Relaxed structures from a DFT study of these cases:
- tris(tert-butoxy)(hydroxy)silane adsorbed on a full inhibitor layer of (dimethylamino)trimethylsilane (bound by SiMe3(NMe2) → SiC5H14N* + ½ H2; 1.9 per nm²) on bare Ru(0001)
- the reaction Si(OH)(OtBu)3 → C12H27O4Si* + H* (by O-H scission; Si(OH)(OtBu)3 = tris(tert-butoxy)(hydroxy)silane) at a full inhibitor layer of (dimethylamino)trimethylsilane (bound by SiMe3(NMe2) → SiC5H14N* + ½ H2; 1.9 per nm²) on bare Ru(0001)
- the reaction [C5H14NSi]* + Si(OH)(OtBu)3 → OH* + [C5H14NSi]Si(OtBu)3* (Si(OH)(OtBu)3 = tris(tert-butoxy)(hydroxy)silane) at a full inhibitor layer of (dimethylamino)trimethylsilane (bound by SiMe3(NMe2) → SiC5H14N* + ½ H2; 1.9 per nm²) on bare Ru(0001)
- the reaction Si(OH)(OtBu)3 → Si(OH)(OtBu)2* + OtBu* (Si(OH)(OtBu)3 = tris(tert-butoxy)(hydroxy)silane) at a full inhibitor layer of (dimethylamino)trimethylsilane (bound by SiMe3(NMe2) → SiC5H14N* + ½ H2; 1.9 per nm²) on bare Ru(0001)
- tris(tert-butoxy)(hydroxy)silane adsorbed on a full inhibitor layer of (dimethylamino)trimethylsilane (bound by SiMe3(NMe2) → SiC5H14N* + ½ H2; 1.9 per nm²), less one molecule per cell, on bare Ru(0001)
- the reaction Si(OH)(OtBu)3 → C12H27O4Si* + H* (by O-H scission; Si(OH)(OtBu)3 = tris(tert-butoxy)(hydroxy)silane) at a full inhibitor layer of (dimethylamino)trimethylsilane (bound by SiMe3(NMe2) → SiC5H14N* + ½ H2; 1.9 per nm²), less one molecule per cell, on bare Ru(0001)

They can include metastable forms and reference structures, such as a clean host or a free molecule. Learned potentials proposed many of the starting structures, and made any amorphous part.

A slab (C27H70N3O4Ru100Si4), relaxed in r2SCAN+rVV10 with the first 50 atoms held:
208
Lattice="13.485 0 0 -6.7425 11.6784 0 0 0 30" pbc="T T F"
Ru 0 1.557 6
Ru 2.697 1.557 6
Ru 5.394 1.557 6
Ru 8.091 1.557 6
Ru 10.788 1.557 6
Ru -1.349 3.893 6
Ru 1.348 3.893 6
Ru 4.045 3.893 6
Ru 6.742 3.893 6
Ru 9.439 3.893 6
Ru -2.697 6.229 6
Ru 0 6.229 6
Ru 2.697 6.229 6
Ru 5.394 6.229 6
Ru 8.091 6.229 6
Ru -4.046 8.564 6
Ru -1.349 8.564 6
Ru 1.348 8.564 6
Ru 4.045 8.564 6
Ru 6.742 8.564 6
Ru -5.394 10.9 6
Ru -2.697 10.9 6
Ru 0 10.9 6
Ru 2.697 10.9 6
Ru 5.394 10.9 6
Ru 1.348 0.779 8.126
Ru 4.045 0.779 8.126
Ru 6.742 0.779 8.126
Ru 9.439 0.779 8.126
Ru 12.136 0.779 8.126
Ru 0 3.114 8.126
Ru 2.697 3.114 8.126
Ru 5.394 3.114 8.126
Ru 8.091 3.114 8.126
Ru 10.788 3.114 8.126
Ru -1.349 5.45 8.126
Ru 1.348 5.45 8.126
Ru 4.045 5.45 8.126
Ru 6.742 5.45 8.126
Ru 9.439 5.45 8.126
Ru -2.697 7.786 8.126
Ru 0 7.786 8.126
Ru 2.697 7.786 8.126
Ru 5.394 7.786 8.126
Ru 8.091 7.786 8.126
Ru -4.046 10.121 8.126
Ru -1.349 10.121 8.126
Ru 1.348 10.121 8.126
Ru 4.045 10.121 8.126
Ru 6.742 10.121 8.126
Ru 9.444 3.893 10.248
Ru 0.005 6.222 10.249
Ru 8.079 6.226 10.248
Ru -1.342 8.558 10.24
Ru 4.036 8.566 10.247
Ru 6.736 8.56 10.25
Ru 0.011 10.89 10.247
Ru 0.004 1.568 10.251
Ru 2.695 1.563 10.256
Ru 5.397 1.567 10.254
Ru 8.091 1.562 10.25
Ru 10.785 1.554 10.252
Ru -1.336 3.891 10.255
Ru 1.344 3.888 10.262
Ru 4.05 3.902 10.251
Ru 6.737 3.904 10.257
Ru -2.695 6.223 10.253
Ru 2.696 6.228 10.261
Ru 5.399 6.224 10.262
Ru -4.059 8.555 10.251
Ru 1.347 8.573 10.26
Ru -5.395 10.914 10.251
Ru -2.683 10.893 10.25
Ru 2.689 10.89 10.257
Ru 5.386 10.901 10.254
Ru 1.339 0.748 12.335
Ru 4.063 0.784 12.288
Ru 6.744 0.822 12.273
Ru 9.463 0.793 12.291
Ru 12.107 0.752 12.278
Ru 2.728 3.131 12.316
Ru 5.401 3.099 12.291
Ru 8.099 3.087 12.288
Ru 10.766 3.123 12.288
Ru 9.482 5.438 12.274
Ru -1.364 5.466 12.289
Ru 1.371 5.476 12.296
Ru 4.019 5.466 12.296
Ru -2.684 7.767 12.281
Ru 0.001 7.756 12.302
Ru 2.7 7.759 12.296
Ru 5.363 7.802 12.309
Ru 8.121 7.796 12.331
Ru -4.042 10.119 12.276
Ru -1.371 10.145 12.318
Ru 4.065 10.127 12.291
Ru 6.714 10.121 12.282
Ru -0.015 3.11 12.394
Ru 6.763 5.444 12.398
Ru 1.339 10.138 12.402
C 1.271 0.366 14.444
H 3.093 3.459 14.418
C 8.525 7.978 14.422
C -1.771 10.58 14.366
H 9.267 0.333 14.643
H 7.975 3.539 14.634
H 4.894 7.753 14.576
H -1.874 11.651 14.618
N -0.12 3.054 14.676
H 11.245 3.117 14.652
N 6.941 5.392 14.692
H 0.042 7.436 14.667
H -3.967 7.596 14.707
H -2.679 10.074 14.736
N 1.273 10.3 14.699
H -6.323 11.409 14.735
H 7.532 0.692 14.813
H 11.933 1.488 14.839
H 0.927 4.894 14.839
H 9.026 4.968 14.776
H -5.011 9.025 14.762
H -4.56 11.536 14.794
H 5.611 3.765 14.856
H -0.842 5.028 14.886
H 2.222 8.414 14.883
H 4.835 5.355 14.967
H 3.305 9.805 14.974
C 8.328 0.003 15.118
C -1.429 2.539 15.125
C 8.071 4.535 15.098
C 0.013 4.423 15.215
Si 1.195 1.977 15.331
C 5.72 4.782 15.255
C 2.321 9.431 15.278
Si -0.378 9.846 15.339
C 2.787 2.947 15.353
Si 7.214 7.073 15.351
C 5.566 7.943 15.431
H -1.477 7.647 15.526
C -0.436 7.984 15.494
H 5.729 9.024 15.466
H 3.611 2.276 15.616
H 2.734 3.746 16.1
H 8.459 0.065 16.207
H 11.948 2.634 16.215
H 8.089 4.397 16.189
H 0.044 4.417 16.313
H 5.013 7.654 16.333
H 5.779 4.72 16.351
H 2.359 6.624 16.443
H 0.055 7.67 16.422
H 2.274 9.412 16.376
C 0.776 1.677 17.148
C 7.785 6.871 17.138
C -0.489 10.519 17.094
H -0.452 11.611 17.129
H 8.805 6.484 17.207
H -0.064 0.989 17.269
O 2.315 6.113 17.256
H -1.464 10.219 17.49
H 1.646 1.213 17.624
H 7.789 7.867 17.592
H 0.555 2.591 17.706
H 7.133 6.239 17.745
H 0.268 10.114 17.768
H 4.96 10.07 17.756
H -0.676 5.689 17.961
H 4.737 5.458 18.103
H 2.877 3.729 18.264
H -1.61 7.949 18.318
H 2.594 10.697 18.257
O 3.368 8.155 18.471
Si 2.326 6.927 18.678
H 5.829 8.94 18.803
C 5.087 9.74 18.789
C -0.522 5.573 19.035
O 0.886 7.564 19.084
H 5.735 4.485 19.196
H 0.323 4.902 19.2
C 4.975 5.269 19.151
C 3.142 3.566 19.309
C 3.761 9.239 19.342
C 2.705 10.334 19.28
H 3.864 2.746 19.359
C -1.446 7.863 19.392
H 5.461 10.577 19.382
H -1.415 5.111 19.463
H 5.396 6.181 19.579
H 1.741 9.956 19.622
C -0.276 6.933 19.676
O 2.718 5.867 19.842
H -1.245 8.858 19.792
H 2.244 3.268 19.854
C 3.727 4.837 19.909
H -2.357 7.477 19.854
H 2.997 11.176 19.911
H 4.673 7.951 20.826
C 3.923 8.741 20.773
C -0.044 6.807 21.177
H 2.981 8.347 21.16
C 4.03 4.65 21.388
H 0.811 6.161 21.378
H 4.242 9.562 21.418
H 4.777 3.866 21.529
H 0.151 7.791 21.607
H -0.927 6.388 21.663
H 4.41 5.577 21.818
H 3.123 4.367 21.924

A slab (C27H70N3O4Ru100Si4), relaxed in r2SCAN+rVV10 with the first 50 atoms held:
208
Lattice="13.485 0 0 -6.7425 11.6784 0 0 0 30" pbc="T T F"
Ru 0 1.557 6
Ru 2.697 1.557 6
Ru 5.394 1.557 6
Ru 8.091 1.557 6
Ru 10.788 1.557 6
Ru -1.349 3.893 6
Ru 1.348 3.893 6
Ru 4.045 3.893 6
Ru 6.742 3.893 6
Ru 9.439 3.893 6
Ru -2.697 6.229 6
Ru 0 6.229 6
Ru 2.697 6.229 6
Ru 5.394 6.229 6
Ru 8.091 6.229 6
Ru -4.046 8.564 6
Ru -1.349 8.564 6
Ru 1.348 8.564 6
Ru 4.045 8.564 6
Ru 6.742 8.564 6
Ru -5.394 10.9 6
Ru -2.697 10.9 6
Ru 0 10.9 6
Ru 2.697 10.9 6
Ru 5.394 10.9 6
Ru 1.348 0.779 8.126
Ru 4.045 0.779 8.126
Ru 6.742 0.779 8.126
Ru 9.439 0.779 8.126
Ru 12.136 0.779 8.126
Ru 0 3.114 8.126
Ru 2.697 3.114 8.126
Ru 5.394 3.114 8.126
Ru 8.091 3.114 8.126
Ru 10.788 3.114 8.126
Ru -1.349 5.45 8.126
Ru 1.348 5.45 8.126
Ru 4.045 5.45 8.126
Ru 6.742 5.45 8.126
Ru 9.439 5.45 8.126
Ru -2.697 7.786 8.126
Ru 0 7.786 8.126
Ru 2.697 7.786 8.126
Ru 5.394 7.786 8.126
Ru 8.091 7.786 8.126
Ru -4.046 10.121 8.126
Ru -1.349 10.121 8.126
Ru 1.348 10.121 8.126
Ru 4.045 10.121 8.126
Ru 6.742 10.121 8.126
Ru 2.693 1.566 10.24
Ru 5.399 1.57 10.246
Ru 4.047 3.893 10.249
Ru -2.687 6.219 10.247
Ru -1.339 8.56 10.239
Ru 4.044 8.566 10.247
Ru 6.735 8.559 10.239
Ru 5.383 10.896 10.245
Ru 0.007 1.568 10.251
Ru 8.093 1.558 10.252
Ru 10.783 1.562 10.252
Ru -1.337 3.889 10.255
Ru 1.348 3.886 10.26
Ru 6.742 3.902 10.253
Ru 9.441 3.89 10.251
Ru 0.001 6.228 10.253
Ru 2.697 6.227 10.26
Ru 5.403 6.231 10.26
Ru 8.079 6.23 10.252
Ru -4.059 8.571 10.253
Ru 1.342 8.57 10.262
Ru -5.38 10.907 10.252
Ru -2.697 10.883 10.252
Ru 0.007 10.887 10.252
Ru 2.691 10.894 10.252
Ru 12.128 0.749 12.296
Ru 1.304 0.755 12.337
Ru 4.032 0.774 12.294
Ru 6.717 0.797 12.298
Ru 9.451 0.808 12.291
Ru 2.723 3.12 12.293
Ru 5.363 3.126 12.285
Ru 8.112 3.093 12.292
Ru 10.763 3.112 12.293
Ru 4.026 5.446 12.296
Ru -1.317 5.464 12.289
Ru 1.357 5.474 12.299
Ru 9.47 5.458 12.3
Ru -2.695 7.8 12.296
Ru 0 7.762 12.298
Ru 2.712 7.766 12.294
Ru 5.372 7.806 12.292
Ru 8.136 7.758 12.34
Ru -4.042 10.12 12.301
Ru 4.052 10.085 12.284
Ru 6.757 10.114 12.301
Ru -1.348 10.171 12.337
Ru 0.012 3.146 12.411
Ru 6.714 5.433 12.406
Ru 1.391 10.106 12.409
C 0.028 0.221 14.029
C 9.184 6.926 14.052
C -1.153 11.483 14.054
H 12.378 0.46 14.153
H 6.34 0.686 14.169
H 9.564 5.831 14.167
H 4.67 0.238 14.496
H -3.457 7.501 14.488
H 6.833 10.873 14.458
N 0.061 3.099 14.747
N 6.732 5.421 14.739
N 1.409 10.214 14.74
H 8.535 0.631 14.789
H 6.563 3.322 14.832
H -0.934 7.955 14.76
H 3.229 11.273 14.825
H 3.07 1.915 14.946
H 11.465 2.674 14.888
H 8.231 3.915 14.884
H 1.982 3.997 14.94
H -1.598 4.393 14.865
H 4.731 4.767 14.897
H 4.927 6.526 14.907
H 6.115 8.594 14.888
H 0.62 5.125 14.964
H 1.542 8.116 14.975
H 3.092 8.977 15.014
C 7.211 4.111 15.232
C 2.202 11.378 15.195
Si 0.624 1.456 15.289
C -1.295 3.412 15.25
C 0.962 4.138 15.3
C 5.359 5.589 15.263
Si 7.803 6.782 15.298
C 2.044 9.019 15.335
Si -0.322 10.345 15.275
C -1.002 8.643 15.61
C 2.441 1.436 15.701
C 6.769 8.278 15.706
H 2.743 0.385 15.758
H -2.062 8.733 15.872
H 7.444 9.112 15.929
H 2.726 6.772 16.243
H -1.317 3.441 16.348
H 7.184 4.067 16.33
H 2.223 11.44 16.29
H 0.96 4.126 16.398
H 5.347 5.573 16.36
H 2.01 9.059 16.434
H -0.477 8.203 16.463
H 6.162 8.082 16.595
H 2.625 1.899 16.673
H 12.175 0.915 16.817
H 9.292 5.451 16.834
H 6.714 0.567 16.898
C -0.233 1.065 16.921
C 8.594 6.286 16.935
O 2.66 6.199 17.01
C -0.347 11.202 16.954
H 0.193 0.135 17.311
H 9.165 7.144 17.305
H -1.375 11.193 17.33
H 3.745 4.037 17.492
H -0.44 6.159 17.552
H -0.067 1.838 17.678
H 7.859 6.031 17.703
H 0.274 10.689 17.694
H 3.514 10.583 17.96
H 5.823 9.711 18.16
H 5.452 5.761 18.409
O 3.853 8.025 18.437
H -1.103 8.462 18.446
H 4.384 2.75 18.536
C 3.69 3.593 18.486
Si 2.715 6.866 18.5
H 2.676 3.214 18.637
H 0.395 5.021 18.623
C -0.339 5.83 18.588
H -1.301 5.435 18.921
O 1.323 7.565 18.974
C 3.299 10.294 18.991
H 2.24 10.049 19.077
C 5.629 9.402 19.187
H 6.157 4.425 19.334
C 5.404 5.216 19.353
H 6.234 8.519 19.404
C 4.151 9.09 19.37
O 3.021 5.661 19.544
C 0.097 6.985 19.482
C -0.929 8.109 19.462
C 4.017 4.619 19.564
H 3.52 11.144 19.64
H -1.879 7.762 19.875
H 5.934 10.209 19.856
H -0.575 8.949 20.063
H 5.652 5.911 20.157
C 3.87 8.654 20.803
C 3.914 3.991 20.947
C 0.319 6.513 20.915
H 2.813 8.422 20.939
H 1.085 5.74 20.953
H 4.646 3.189 21.06
H 2.917 3.575 21.097
H 4.455 7.771 21.061
H -0.612 6.114 21.324
H 0.635 7.349 21.542
H 4.136 9.457 21.493
H 4.095 4.743 21.717

A slab (C15H42N3Ru100Si3), relaxed in r2SCAN+rVV10 with the first 50 atoms held:
163
Lattice="13.485 0 0 -6.7425 11.6784 0 0 0 25" pbc="T T F"
Ru 0 1.557 6
Ru 2.697 1.557 6
Ru 5.394 1.557 6
Ru 8.091 1.557 6
Ru 10.788 1.557 6
Ru -1.349 3.893 6
Ru 1.348 3.893 6
Ru 4.045 3.893 6
Ru 6.742 3.893 6
Ru 9.439 3.893 6
Ru -2.697 6.229 6
Ru 0 6.229 6
Ru 2.697 6.229 6
Ru 5.394 6.229 6
Ru 8.091 6.229 6
Ru -4.046 8.564 6
Ru -1.349 8.564 6
Ru 1.348 8.564 6
Ru 4.045 8.564 6
Ru 6.742 8.564 6
Ru -5.394 10.9 6
Ru -2.697 10.9 6
Ru 0 10.9 6
Ru 2.697 10.9 6
Ru 5.394 10.9 6
Ru 1.348 0.779 8.126
Ru 4.045 0.779 8.126
Ru 6.742 0.779 8.126
Ru 9.439 0.779 8.126
Ru 12.136 0.779 8.126
Ru 0 3.114 8.126
Ru 2.697 3.114 8.126
Ru 5.394 3.114 8.126
Ru 8.091 3.114 8.126
Ru 10.788 3.114 8.126
Ru -1.349 5.45 8.126
Ru 1.348 5.45 8.126
Ru 4.045 5.45 8.126
Ru 6.742 5.45 8.126
Ru 9.439 5.45 8.126
Ru -2.697 7.786 8.126
Ru 0 7.786 8.126
Ru 2.697 7.786 8.126
Ru 5.394 7.786 8.126
Ru 8.091 7.786 8.126
Ru -4.046 10.121 8.126
Ru -1.349 10.121 8.126
Ru 1.348 10.121 8.126
Ru 4.045 10.121 8.126
Ru 6.742 10.121 8.126
Ru 2.695 1.565 10.24
Ru 5.397 1.569 10.246
Ru 8.096 1.56 10.249
Ru 4.046 3.892 10.249
Ru 9.44 3.888 10.249
Ru -2.687 6.221 10.246
Ru -1.339 8.561 10.24
Ru 6.735 8.558 10.241
Ru 5.383 10.895 10.246
Ru 0.008 1.568 10.251
Ru 10.783 1.56 10.252
Ru -1.338 3.887 10.254
Ru 1.348 3.885 10.26
Ru 6.742 3.904 10.254
Ru -0.001 6.228 10.25
Ru 2.697 6.227 10.257
Ru 5.402 6.232 10.26
Ru 8.078 6.23 10.251
Ru -4.058 8.57 10.253
Ru 1.342 8.569 10.26
Ru 4.044 8.567 10.25
Ru -5.383 10.908 10.252
Ru -2.696 10.886 10.254
Ru 0.006 10.887 10.252
Ru 2.687 10.894 10.255
Ru 12.13 0.749 12.297
Ru 1.306 0.756 12.338
Ru 4.038 0.771 12.3
Ru 6.726 0.801 12.297
Ru 9.447 0.806 12.294
Ru 2.722 3.119 12.294
Ru 5.362 3.131 12.285
Ru 8.112 3.095 12.292
Ru 10.761 3.108 12.292
Ru 4.027 5.442 12.294
Ru -1.316 5.464 12.287
Ru 1.356 5.471 12.294
Ru 9.47 5.455 12.295
Ru -2.694 7.798 12.3
Ru -0.006 7.76 12.294
Ru 2.715 7.768 12.292
Ru 5.373 7.805 12.294
Ru 8.137 7.758 12.34
Ru -4.045 10.12 12.299
Ru 4.048 10.089 12.287
Ru 6.756 10.112 12.301
Ru -1.347 10.169 12.341
Ru 0.008 3.148 12.41
Ru 6.709 5.443 12.409
Ru 1.375 10.092 12.411
C 0.047 0.241 14.039
C 9.217 6.913 14.037
C -1.157 11.534 14.034
H 12.396 0.475 14.158
H 6.358 0.722 14.153
H 9.586 5.813 14.155
H 4.67 0.318 14.465
H -3.414 7.481 14.468
H 6.854 10.898 14.473
N 0.02 3.115 14.75
H 6.496 3.376 14.829
H -1.697 4.334 14.832
N 6.732 5.469 14.751
N 1.332 10.093 14.751
H 3.272 10.911 14.847
H 8.722 0.439 14.862
H 3.06 2.014 14.942
H 11.444 2.598 14.879
H 8.181 3.915 14.859
H 1.897 4.094 14.945
H 4.713 4.888 14.936
H 0.488 5.162 14.946
H 1.186 7.982 14.941
H 4.969 6.638 14.959
H -1.171 8.052 14.98
H 2.833 8.625 14.951
H 6.196 8.648 14.98
C -1.354 3.374 15.234
C 7.174 4.139 15.227
C 2.271 11.13 15.235
Si 0.627 1.489 15.296
C 0.87 4.196 15.298
C 5.375 5.685 15.3
Si 7.856 6.79 15.303
C 1.808 8.803 15.299
Si -0.373 10.416 15.299
C 2.444 1.547 15.715
C 6.926 8.347 15.735
C -1.269 8.839 15.731
H 2.788 0.512 15.824
H -2.334 9.088 15.799
H 7.665 9.153 15.81
H -1.388 3.416 16.331
H 7.167 4.083 16.324
H 2.311 11.152 16.332
H 0.853 4.19 16.398
H 5.386 5.658 16.401
H 1.806 8.818 16.4
H 2.606 2.058 16.668
H 6.432 8.248 16.706
H -0.948 8.46 16.705
H 6.882 0.692 16.799
H 12.186 0.921 16.811
H 9.306 5.377 16.797
C -0.223 1.073 16.924
C 8.647 6.239 16.92
C -0.289 11.374 16.917
H 0.201 0.137 17.3
H 9.256 7.065 17.298
H -1.311 11.499 17.288
H -0.064 1.833 17.694
H 7.911 5.999 17.693
H 0.275 10.849 17.693

A slab (C27H70N3O4Ru100Si4), relaxed in r2SCAN+rVV10 with the first 50 atoms held:
208
Lattice="13.485 0 0 -6.7425 11.6784 0 0 0 30" pbc="T T F"
Ru 0 1.557 6
Ru 2.697 1.557 6
Ru 5.394 1.557 6
Ru 8.091 1.557 6
Ru 10.788 1.557 6
Ru -1.349 3.893 6
Ru 1.348 3.893 6
Ru 4.045 3.893 6
Ru 6.742 3.893 6
Ru 9.439 3.893 6
Ru -2.697 6.229 6
Ru 0 6.229 6
Ru 2.697 6.229 6
Ru 5.394 6.229 6
Ru 8.091 6.229 6
Ru -4.046 8.564 6
Ru -1.349 8.564 6
Ru 1.348 8.564 6
Ru 4.045 8.564 6
Ru 6.742 8.564 6
Ru -5.394 10.9 6
Ru -2.697 10.9 6
Ru 0 10.9 6
Ru 2.697 10.9 6
Ru 5.394 10.9 6
Ru 1.348 0.779 8.126
Ru 4.045 0.779 8.126
Ru 6.742 0.779 8.126
Ru 9.439 0.779 8.126
Ru 12.136 0.779 8.126
Ru 0 3.114 8.126
Ru 2.697 3.114 8.126
Ru 5.394 3.114 8.126
Ru 8.091 3.114 8.126
Ru 10.788 3.114 8.126
Ru -1.349 5.45 8.126
Ru 1.348 5.45 8.126
Ru 4.045 5.45 8.126
Ru 6.742 5.45 8.126
Ru 9.439 5.45 8.126
Ru -2.697 7.786 8.126
Ru 0 7.786 8.126
Ru 2.697 7.786 8.126
Ru 5.394 7.786 8.126
Ru 8.091 7.786 8.126
Ru -4.046 10.121 8.126
Ru -1.349 10.121 8.126
Ru 1.348 10.121 8.126
Ru 4.045 10.121 8.126
Ru 6.742 10.121 8.126
Ru 8.092 1.549 10.245
Ru 5.415 1.553 10.246
Ru 10.784 1.553 10.246
Ru 1.346 3.882 10.231
Ru 4.052 3.902 10.24
Ru 6.745 3.899 10.249
Ru 9.437 3.898 10.241
Ru 2.695 6.243 10.25
Ru -5.378 10.898 10.19
Ru -2.702 10.902 10.231
Ru 0.004 10.894 10.247
Ru 5.391 10.915 10.229
Ru 2.686 1.547 10.26
Ru 0.005 1.553 10.266
Ru -1.336 3.891 10.281
Ru -2.693 6.229 10.251
Ru -0.003 6.242 10.27
Ru 5.399 6.226 10.263
Ru 8.073 6.229 10.254
Ru 1.328 8.547 10.288
Ru -4.052 8.559 10.252
Ru -1.334 8.556 10.279
Ru 4.03 8.566 10.251
Ru 6.741 8.562 10.255
Ru 2.682 10.901 10.259
Ru 4.072 0.796 12.279
Ru 6.727 0.791 12.347
Ru 12.117 0.781 12.283
Ru 2.75 3.099 12.255
Ru 5.369 3.103 12.263
Ru 8.096 3.148 12.255
Ru 10.793 3.114 12.279
Ru 9.427 5.429 12.304
Ru -1.374 5.452 12.314
Ru 1.364 5.451 12.294
Ru 4.037 5.451 12.273
Ru -2.707 7.823 12.314
Ru 2.678 7.801 12.295
Ru 5.361 7.815 12.319
Ru 8.105 7.768 12.344
Ru -4.01 10.11 12.326
Ru -1.373 10.118 12.284
Ru 1.349 10.104 12.312
Ru 4.031 10.142 12.255
Ru 6.757 10.145 12.285
Ru 9.439 0.781 12.357
Ru 0.036 3.135 12.383
Ru 6.716 5.438 12.4
Ru 1.361 0.822 12.501
Ru -0.035 7.763 12.493
H -2.76 6.112 13.37
C -5.296 10.869 13.718
H 4.605 8.495 13.931
H 7.089 10.399 14.003
H 10.632 2.773 14.347
H 0.889 5.499 14.294
H 2.371 4.403 14.364
C 6.516 1.024 14.474
N 0.503 3.4 14.533
C 8.312 7.731 14.484
H 11.611 0.626 14.61
N 9.54 0.972 14.592
H 8.88 2.969 14.605
H 4.293 5.735 14.568
H 1.637 9.721 14.574
Si 1.339 1.766 14.666
C 1.356 4.571 14.733
N 6.402 5.56 14.688
O -0.555 7.274 14.695
H -4.904 10.78 14.737
H 5.66 0.427 14.806
H 6.276 2.054 14.76
H 4.924 4.075 14.767
H 9.103 7.053 14.825
H -4.896 8.727 14.829
H -2.766 9 14.783
H 3.877 10.854 14.847
C 9.75 2.385 14.894
H 3.706 2.661 14.926
C 5.215 8.31 14.873
H -1.303 9.976 14.86
H -1.308 4.383 15.019
C 10.703 0.234 15.094
H 7.186 3.662 15.062
C 5.058 5.116 15.066
H -2.894 10.736 15.094
H 8.375 4.98 15.159
Si 6.713 7.257 15.206
H 5.495 9.32 15.187
C -2.301 9.844 15.296
Si 7.994 0.414 15.383
H -1.237 2.65 15.424
C -0.67 3.573 15.382
C 7.351 4.687 15.392
C 2.995 2.095 15.524
H 4.435 7.954 15.544
C 1.416 10.25 15.518
H 3.464 1.123 15.708
H 1.415 4.844 15.794
H 13.141 0.218 15.862
H 0.517 9.786 15.926
H 9.966 2.554 15.959
C 0.496 0.861 16.117
H 2.307 7.867 16.065
H 10.82 0.352 16.183
H 4.899 5.186 16.153
H 2.24 10.02 16.198
Si -0.839 7.148 16.263
H -0.337 3.831 16.384
H 2.854 2.587 16.494
H 7.195 4.73 16.478
H 2.992 6.298 16.485
H 1.259 0.224 16.574
O -2.019 6.04 16.645
C -2.21 9.567 16.787
H 0.174 1.563 16.891
C 2.659 7.253 16.893
H -3.843 8.146 16.921
H -4.345 9.84 16.945
O -1.224 8.566 17.024
C 8.113 1.128 17.132
H 9.506 4.385 17.092
C 6.641 7.324 17.096
H -0.859 11.217 17.118
H 7.861 2.191 17.159
O 0.396 6.563 17.186
C -3.586 9.135 17.296
H 3.511 7.743 17.372
H 6.666 8.381 17.381
H 9.079 6.047 17.491
H 5.701 6.916 17.478
H -2.538 11.577 17.527
H 9.113 1.013 17.563
H 7.453 6.834 17.627
C -1.766 10.804 17.553
H -1.853 3.439 17.663
H 7.422 0.618 17.805
C 9.631 5.176 17.832
C 1.537 7.032 17.894
C -2.385 5.533 17.955
H 1.009 9.14 18.019
C -1.614 4.267 18.332
H -0.54 4.444 18.329
H 2.066 4.98 18.316
H -3.624 9.131 18.387
H -1.567 10.542 18.594
C 1.262 8.314 18.679
H 9.217 4.834 18.783
C 1.923 5.916 18.863
H -2.712 7.467 18.901
C -2.179 6.542 19.083
H -1.123 6.772 19.205
H -1.91 3.969 19.34
H 2.151 8.581 19.256
H 2.853 6.159 19.382
H 0.431 8.177 19.372
H 1.141 5.764 19.608
H -2.547 6.106 20.015
